Computed values

With DFT-r2SCAN, we obtain for As2CaFeRh (space group I-4m2, #119) a Ca 3d projected DOS at the Fermi level (states/eV per Ca atom) of 0.30, a Fe 3d projected DOS at the Fermi level (states/eV per Fe atom) of 1.48, a Rh 4d projected DOS at the Fermi level (states/eV per Rh atom) of 0.80, an As 4s projected DOS at the Fermi level (states/eV per As atom) of 0.029 and an As 4p projected DOS at the Fermi level (states/eV per As atom) of 0.30.
Calculations on quadruple perovskite SmCu3Mn4O12 (space group Im-3) with r2SCAN+U yield a minimum Mn–O interatomic distance of 1.92 Å, a minimum Cu–O interatomic distance of 1.96 Å and a minimum Sm–O interatomic distance of 2.54 Å.